VWNb$_{3}$C$_{5}$ in R3m by PBEsol → average DOS within approximately ±0.4 eV of the Fermi level 0.451 states/eV per atom
In2F3 in C2/m, (110) surface, 8.2 Å film by r2SCAN → specific surface energy 0.2 J/m^2
Pd$_{3}$Rh$_{2}$ in R$\bar{3}$m by PBEsol (remark: without LO-TO splitting) → top zone-centre optical mode 246 cm^-1
RuTiSi in Pnma by PET-OMat-S (machine-learned potential) → formation energy -0.8 eV per atom
Hf3ZrO in P1, C substituting for O (next to 5 Hf and 1 Zr), 1 in 6 by PBEsol → average DOS within approximately ±0.4 eV of the Fermi level 0.640 states/eV per atom
Sn$_{2}$LiNaBr$_{6}$ in R3, neutral Li antisite on the Sn site (site 1 of 2), relative to the pure elements, supercell of 30 atoms by PBEsol → formation energy -0.7 eV
GaRh$_{2}$YSi in P4/nmm by r²SCAN+SOC → average DOS within approximately ±0.4 eV of the Fermi level 0.536 states/eV per atom
AgPdSr$_{2}$ in P2$_{1}$/m, (010) surface plane, d$_{slab}$ = 9.2 Å by HISS (remark: doubtful: it includes the strain energy of another functional's geometry) → specific surface energy 0.6 J/m^2
Cs4CuBr3 in Cmmm by PBEsol → CBM effective mass 0.60 m_e
MgHfPt2Sb2 in I-42d by PET-MAD-S 1.6 (machine-learned potential) → C$_{44}$ 47.09 GPa, Hill-averaged Poisson ratio 0.341, longitudinal sound speed in the polycrystalline material 3.867 km/s, polycrystalline shear wave velocity 1.899 km/s, θ$_{D}$ from the mean sound velocity 229.1 K
Ag$_{3}$CuSi$_{2}$S$_{2}$Se$_{4}$ in P1 by HSE06 → mean atomic volume 23 Å3/atom
Mo2V2S5Se3 in Pm, Sb substituting for V (next to 1 S and 5 Se), 1 in 4 by rVV10 (remark: doubtful) → total magnetic moment per cell 0.527 Bohr magnetons
Zr2NiS4 in Cm, (010) surface, 3.6 Å film by r2SCAN → specific surface energy 0.7 J/m^2
L12 Pd$_{3}$Ti, As-for-Pd substitution, 1/24 substitution by r²SCAN+rVV10 → average DOS within approximately ±0.4 eV of the Fermi level 0.846 states/eV per atom
Pb$_{2}$Cs$_{2}$STe$_{2}$ in C2/m, (010) surface plane, d$_{slab}$ = 5.2 Å by PBEsol → specific surface energy 0.2 J/m^2
SnInAu in P6$_{3}$mc by r2SCAN → average DOS within approximately ±0.4 eV of the Fermi level 0.395 states/eV per atom
CuRuMo$_{2}$ in P4mm, (110) surface plane, d$_{slab}$ = 6.7 Å by SOGGA → average DOS within approximately ±0.2 eV of the Fermi level 1.164 states/eV per atom
ZnCsAs in P$\bar{6}$m2, (11$\bar{2}$0) surface plane, d$_{slab}$ = 4.2 Å by HSE06 → average nearest-neighbor distance 2.756 Å, film thickness (nucleus to nucleus) 3.888 Å, minimum distance between any two atoms 2.315 Å
Sn$_{3}$Ag$_{2}$Ba in P6/mmm, neutral Ag monovacancy, relative to the pure elements, supercell of 36 atoms by PBEsol → formation energy 0.0 eV
α-zirconium(II) iodide, 2D slab, 2 ML by rVV10 → calculated E$_{g}$^dir 0.411 eV [experiment: bulk ZrI2 (α (β-MoTe2 type), P21/m): band gap 0.1 eV (approximate, electrical)]
Ni4AlGe in Pmc21, Tl substituting for Al, 1 in 4 by PBEsol → average DOS within approximately ±0.4 eV of the Fermi level 0.554 states/eV per atom
orthorhombic LaScO3 in Pnma, P substituting for O (4-fold site), 1 in 24 by r²SCAN+D3(BJ) → ΔE$_{sub}$ 8.0 eV
Ga$_{2}$CuPt$_{4}$La in R$\bar{3}$m, Zn-for-Ga substitution, 1/8 substitution by HSE06 → ΔE$_{sub}$ 0.6 eV
V2IrC in P63/mmc, (11-20) surface, 7.1 Å film by vdW-DF-C09 → average DOS within approximately ±0.2 eV of the Fermi level 0.801 states/eV per atom